According to r²SCAN, Ca2Pt7Al12 (P-6) has a states at the Fermi level per eV per atom of its element (Ca 3d) of 0.28, a states at the Fermi level per eV per atom of its element (Pt 5d) of 0.17 and a states at the Fermi level per eV per atom of its element (Al 3p) of 0.32. At the r²SCAN level, B₄MgNi (Pbam) shows a states at the Fermi level per eV per atom of its element (Ni 3d) of 0.72 and a states at the Fermi level per eV per atom of its element (B 2p) of 0.24. According to r²SCAN, InPd₅ (Cmmm) has a states at the Fermi level per eV per atom of its element (Pd 4d) of 0.80, a states at the Fermi level per eV per atom of its element (In 5s) of 0.095 and a states at the Fermi level per eV per atom of its element (In 5p) of 0.17. At the r²SCAN level, Ge₄La₂Pt₃Rh (P4̄m2) shows a states at the Fermi level per eV per atom of its element (La 5d) of 0.64, a states at the Fermi level per eV per atom of its element (La 4f) of 0.084, a states at the Fermi level per eV per atom of its element (Rh 4d) of 0.83, a states at the Fermi level per eV per atom of its element (Pt 5d) of 0.30, a states at the Fermi level per eV per atom of its element (Ge 4s) of 0.053 and a states at the Fermi level per eV per atom of its element (Ge 4p) of 0.34. According to r²SCAN, hcp Sm (P63/mmc) has a states at the Fermi level per eV per atom of its element (Sm 5d) of 1.10. At the r²SCAN+rVV10 level, Bi₃Pd₂Sr (C2/m) shows a states at the Fermi level per eV per atom of its element (Sr 4d) of 0.34, a states at the Fermi level per eV per atom of its element (Pd 4d) of 0.21, a states at the Fermi level per eV per atom of its element (Bi 6s) of 0.040 and a states at the Fermi level per eV per atom of its element (Bi 6p) of 0.46. According to r²SCAN+rVV10, PuAs (plutonium arsenide) (Fm3̄m) has a states at the Fermi level per eV per atom of its element (Pu 6d) of 0.12, a states at the Fermi level per eV per atom of its element (Pu 5f) of 0.16, a states at the Fermi level per eV per atom of its element (As 4s) of 0.001 and a states at the Fermi level per eV per atom of its element (As 4p) of 0.081. According to r²SCAN, Ba₆InPdPt (P312) has a states at the Fermi level per eV per atom of its element (Ba 5d) of 0.60, a states at the Fermi level per eV per atom of its element (Pd 4d) of 0.034, a states at the Fermi level per eV per atom of its element (Pt 5d) of 0.037, a states at the Fermi level per eV per atom of its element (In 5s) of 0.043 and a states at the Fermi level per eV per atom of its element (In 5p) of 0.72.